Computed values

B2GP-PLYP-D3(BJ)//ωB97X-D3(BJ) run on gas-phase dissociative electron attachment e⁻ + Ir(CO)(PMe3) → Ir(PMe3)⁻ + CO (remark: not checked against measurements; includes a large, rough spin-orbit shift; a ground state's spin is unsure) finished: thermodynamic threshold (T = 0 K) = 2.04 eV
r2SCAN-D4//ωB97X-D3(BJ) run on NbFCl⁻ + Cl dissociation channel of electron attachment to an isolated NbFCl2 molecule (remark: not checked against measurements; a ground state's spin is unsure) finished: thermodynamic threshold (T = 0 K) = 3.67 eV